LAK on r²SCAN geometries run on amorphous In-Ga-O with In:Ga = 1:1, Ga atom (bonded to 4 O at 1.84 to 1.90 Å) (the lower in coupling of 2 such), pristine structure from quench run 1 (remark: such values missed their lab check; a learned potential made the glass; the sign means little, as η is near 1) finished: ⁷¹Ga quadrupolar coupling constant C_Q = -10.0 MHz